DFT results

Calculations on the ordered Mg0.5Hg0.5S (11-20) surface (R-3m) (5.9 Å film) with WC yield an ionisation energy of 5.2 eV.
Calculations on a Sb(Te) center (site 1 of 2) in HgCu2SiSTe3 (Cm) (1 in 12) with PET-OMat-S+D3(BJ) (machine-learned potential) yield a substitution energy of 0.6 eV.